DFT results

Calculations on the aqueous equilibrium [La(OH)(H2O)7]²⁺ ⇌ [La(OH)2(H2O)5]⁺ + H2O + H⁺ with LC-ωPBE-D3(BJ)/SMD//B3LYP-D4 with no outer waters and a literature proton hydration energy (remark: the same calculation in ωB97M-V/SMD missed its lab check; the method's mean absolute error on like measurements is 4.1 log units) yield an ionisation constant pKa at 25 °C of 14.4. Calculations on H⁺ release from [Ru(NH2OH)(H2O)5]³⁺ to form [Ru(NH2OH)(OH)(H2O)4]²⁺ in aqueous solution (ligand, in any protonation state: hydroxylamine) with ωB97M-V/C-PCM//B3LYP-D4 with no outer waters and a literature proton hydration energy (remark: the same calculation in ωB97M-V/SMD missed its lab check) yield an ionisation constant pKa at 25 °C of -13.0. With LC-ωPBE-D3(BJ)/SMD//B3LYP-D4 with no outer waters and a literature proton hydration energy, we obtain for H⁺ release from [Ce(H2O)8]³⁺ to form [Ce(OH)(H2O)7]²⁺ in aqueous solution (remark: the same calculation in ωB97M-V/SMD missed its lab check; the method's mean absolute error on like measurements is 4.1 log units) an ionisation constant pKa at 25 °C of 9.7. With ωB97M-V/C-PCM//B3LYP-D4 with no outer waters and a literature proton hydration energy, we obtain for H⁺ release from aqueous [Fe(C4H4O6)(H2O)4]⁺ with elimination of H2O to form dissolved [Fe(C4H3O6)(H2O)3] (ligand, in any protonation state: L-tartrate) (remark: the same calculation in ωB97M-V/SMD missed its lab check) an ionisation constant pKa at 25 °C of -2.7. With ωB97M-V/SMD//B3LYP-D4 with no outer waters and a literature proton hydration energy, we obtain for C3H6O3(aq) ⇌ H⁺(aq) + C3H5O3⁻(aq) (ligand, in any protonation state: L-lactate) (remark: this method missed its lab check; the method's mean absolute error on like measurements is 3.0 log units) an ionisation constant pKa at 25 °C of 3.8 and a ΔG° of reaction at 25 °C of 21.7 kJ/mol. Calculations on the aqueous equilibrium [YCl2(H2O)6]⁺ ⇌ [YCl2(OH)(H2O)4] + H2O + H⁺ with ωB97M-V/C-PCM//B3LYP-D4 with no outer waters and a literature proton hydration energy (remark: the same calculation in ωB97M-V/SMD missed its lab check) yield an ionisation constant pKa at 25 °C of 6.5. With PBE0-D3(BJ)/SMD//B3LYP-D4 with no outer waters and a literature proton hydration energy, we obtain for the aqueous equilibrium [Fe(H3SiO4)(H2O)5]²⁺ ⇌ [Fe(H3SiO4)(OH)(H2O)4]⁺ + H⁺ (ligand, in any protonation state: silicate) (remark: the same calculation in ωB97M-V/SMD missed its lab check; the method's mean absolute error on like measurements is 4.1 log units) an ionisation constant pKa at 25 °C of 0.4. Calculations on the aqueous equilibrium [Ni(C3H4N2)(H2O)5]²⁺ ⇌ [Ni(C3H4N2)(OH)(H2O)4]⁺ + H⁺ (ligand, in any protonation state: imidazole) with PBE0-D3(BJ)/SMD//B3LYP-D4 with no outer waters and a literature proton hydration energy (remark: the same calculation in ωB97M-V/SMD missed its lab check; the method's mean absolute error on like measurements is 4.1 log units) yield an ionisation constant pKa at 25 °C of 14.5. Calculations on the dissociation of aqueous [La(OH)(H2O)7]²⁺ into [La(OH)2(H2O)6]⁺ and H⁺ with r2SCAN-D4/SMD//B3LYP-D4 with 12 explicit outer waters (remark: the same calculation in ωB97M-V/SMD missed its lab check; the method's mean absolute error on like measurements is 2.6 log units) yield an ionisation constant pKa at 25 °C of 7.1. With r2SCAN-D4/SMD//B3LYP-D4 with no outer waters and a literature proton hydration energy, we obtain for the aqueous equilibrium [RuF(OH)3(H2O)2] ⇌ [RuF(OH)4(H2O)]⁻ + H⁺ (remark: the same calculation in ωB97M-V/SMD missed its lab check; the method's mean absolute error on like measurements is 4.0 log units) an ionisation constant pKa at 25 °C of 6.8. With r2SCAN-D4/SMD//B3LYP-D4 with no outer waters and a literature proton hydration energy, we obtain for the aqueous equilibrium C4H6O4 ⇌ C4H5O4⁻ + H⁺ (ligand, in any protonation state: succinate) (remark: the same calculation in ωB97M-V/SMD missed its lab check; the method's mean absolute error on like measurements is 3.4 log units) an ionisation constant pKa at 25 °C of 7.2. Calculations on the dissociation of aqueous [Ga(H3SiO4)(H2O)5]²⁺ into [Ga(H3SiO4)(OH)(H2O)4]⁺ and H⁺ (ligand, in any protonation state: silicate) with ωB97M-V/SMD//B3LYP-D4 with 12 explicit outer waters plus a DLPNO-CCSD(T) correction found without them (remark: the same calculation in ωB97M-V/SMD missed its lab check; the method's mean absolute error on like measurements is 1.9 log units) yield an ionisation constant pKa at 25 °C of 3.3.